Q: What does r2SCAN+D3(BJ) give for C17H10FN3O2 [P-1] (at 1.5 GPa) (remark: without LO-TO splitting)?
A: The top optical phonon is 3298 cm-1.

Task: estimate the r2SCAN result for Ca4Ag3Ge [R-3m] (external pressure of 3 GPa).
Answer: lattice constant a 5.058 Å, lattice constant c 25.10 Å, density 4.985 g/cm³, mean distance to the nearest neighbour 3.071 Å, shortest distance from Ca to its first shell of neighbours 3.051 Å and longest distance from Ca to its first shell of neighbours 3.588 Å

Task: estimate the r2SCAN result for GdSn [Pm-3m].
Answer: density of states within about 0.2 eV of the Fermi level 1.054 states/eV per atom, mean Fermi velocity 4.535 10⁵ m/s, spin polarisation near the Fermi level 48.99 % and largest spin moment on one atom 6.982 μB

Task: estimate the PBEsol result for YGaSn [P6/mmm] (keeping the PuGaSn lattice).
Answer: mean distance to the nearest neighbour 2.927 Å and mean distance from the Y site to its 14 nearest neighbours 3.238 Å

Task: estimate the GW (G₀W₀@r2SCAN) result for GaAl7P2As6 [Pm].
Answer: theoretical smallest direct gap 2.218 eV

Task: estimate the PET-OMAD-S (machine-learned potential) result for TlPbBr3 [Pm-3m].
Answer: bulk modulus 23 GPa

Q: What does r2SCAN give for Ge7C [Pmm2] (+1% biaxial strain in the (010) plane)?
A: The longest distance from Ge to its first shell of neighbours is 2.518 Å and the strain normal to the (010) plane is -0.380 %.

Q: What does AM05 give for AgHgPS4 [I-4]?
A: The energy of formation is -0.2 eV/atom.

Task: estimate the PET-OMat-S (machine-learned potential) result for CaNb2S6 [C2/m] (-1% [100] uniaxial strain).
Answer: volume 25 Å³/atom

Q: What does PBEsol give for TaNbMn [Imma] (FM spin arrangement)?
A: The net moment is 0.2 μB/atom.

Q: What does SOGGA11 give for Nb2MoNi [Fm-3m]?
A: The elastic constant C44 is 56.73 GPa, the Poisson's ratio (Hill average) is 0.377, the longitudinal speed of sound in a polycrystal is 5.244 km/s, the transverse speed of sound in a polycrystal is 2.333 km/s and the elastic Debye temperature is 312.5 K.

Q: What does PET-OMat-S (machine-learned potential) give for MgCdHgS3 [C2221]?
A: The energy of formation is -0.7 eV/atom.

Q: What does HSE06 give for Na2FeGeS4 [C2] (spins parallel)?
A: The theoretical band gap is 2.6 eV.

Q: What does BEEF-vdW give for Sc4Ag2TlAl [R-3m]?
A: The density of states within about 0.2 eV of the Fermi level is 0.886 states/eV per atom.

Task: estimate the SevenNet-l3i5 (machine-learned potential) result for HfNi4Li [F-43m].
Answer: shear modulus (Hill average) 54.35 GPa, Young's modulus (Hill average) 147.8 GPa, elastic constant C11 233.3 GPa, elastic constant C12 146.7 GPa, elastic constant C44 63.24 GPa and Poisson's ratio (Hill average) 0.360

Task: estimate the HLE17 result for LiY2RuO6 [C2/m] (external pressure of 10 GPa).
Answer: net moment 0.3 μB/atom

Q: What does PBEsol give for Sr3Ga2O6 [R-3c]?
A: The mean electron mass is 0.42 m_e.

Q: What does r2SCAN+D3(BJ) give for I2Br [C2] (-1% uniaxial strain along [100])?
A: The mean electron mass is 0.82 m_e.

Task: estimate the r2SCAN result for Ca2LaPt2PdGa3 [Amm2].
Answer: lowest optical phonon at the zone centre (negative if imaginary) 50.93 cm⁻¹

Task: estimate the HSE06 result for Ta4RhNi [I422].
Answer: volume 16 Å³/atom

Task: estimate the HSE06+BSE result for MoPF6 [R-3].
Answer: binding energy of the lowest direct exciton 2.992 eV and energy of the lowest bright exciton 2.921 eV

Task: estimate the r2SCAN result for Cs2CuMnI5Cl [Fmm2] (spins parallel).
Answer: volume 39 Å³/atom

Q: What does HSE06 give for Cs4MgCdGe2 [C2/m]?
A: The theoretical smallest direct gap is 0.694 eV.

Q: What does PBEsol give for V8Ta [I4/mmm] (biaxial ε∥ = +1.5%, (001) plane)?
A: The density of states within about 0.2 eV of the Fermi level is 1.646 states/eV per atom, the energy relative to the unstrained cell is 5.038 meV/atom and the mean in-plane stress, positive in tension is 4.060 GPa.

Q: What does r2SCAN give for Co6Sn5Al [Cmmm] (biaxial ε∥ = +3.6%, (010) plane)?
A: The volume is 15 Å³/atom.

Task: estimate the MACE-MPA-0 (machine-learned potential) result for Ba3N [Cmme] (remark: doubtful: it relaxed to a cell whose proportions differ from the given one's by over 8%).
Answer: volume 45 Å³/atom

Q: What does r2SCAN give for Hg3BeTe4 [R3m]?
A: The volume is 32 Å³/atom.

Task: estimate the r2SCAN+rVV10 result for HfZrTiVS8 [P2/m] (keeping the HfZrTiSnS8 lattice).
Answer: reflectance at 589 nm 35.81 %, refractive index at 589 nm 3.583, extinction coefficient at 589 nm 1.151, refractive index at 193 nm 1.824 and extinction coefficient at 193 nm 1.550

Q: What does MACE-MPA-0 (machine-learned potential) give for WTi4 [C2/m]?
A: The shear modulus (Hill average) is 50.49 GPa, the Young's modulus (Hill average) is 135.7 GPa, the Poisson's ratio (Hill average) is 0.344, the longitudinal speed of sound in a polycrystal is 5.324 km/s, the transverse speed of sound in a polycrystal is 2.598 km/s and the elastic Debye temperature is 340.2 K.

Q: What does r2SCAN give for MnPt2Al [Cmmm] (+3% biaxial strain in the (010) plane) (remark: not the ground state)?
A: The net moment is 1.2 μB/atom.

Task: estimate the PET-MAD-S 1.6 (machine-learned potential) result for Sc2Ti2Ir3 [R-3m].
Answer: shear modulus (Hill average) 64.57 GPa, Young's modulus (Hill average) 167.6 GPa, elastic constant C11 236.6 GPa, elastic constant C12 101.5 GPa, elastic constant C13 98.57 GPa and elastic constant C33 184.1 GPa

Q: What does PBEsol give for Mg5HgSSe5 [R3]?
A: The mean electron mass is 0.17 m_e.